First-principles data

MACE-MPA-0 (machine-learned potential) run on ClHKNa (space group I4̄m2, no. 119) (remark: doubtful: the cell and its end members may not have kept one structure) finished: mixing energy relative to NaKCl₂ and NaKH₂ in the P4/mmm structure = 25.83 meV/atom